DFT results

the cyclo-CH2CH2CH2CH2CHCH adsorption structure on Mo(111) was studied in rev-vdW-DF2 (remark: this method missed its lab check on binding energies), where its harmonic free energy of adsorption at 10 Pa (200 °C) equals -0.32 eV, its harmonic free energy of adsorption at 10 Pa (300 °C) equals -0.04 eV and its harmonic free energy of adsorption at 10 Pa (400 °C) equals 0.24 eV.